Computed values

DFT (PBEsol) gives In3La [#221] a density of states within about 0.2 eV of the Fermi level of 0.534 states/eV per atom.
PBE+D3(BJ) predicts that W3ReSe8 [#187] has a spin polarisation near the Fermi level of 14.63 % and a largest spin moment on one atom of 0.280 μB.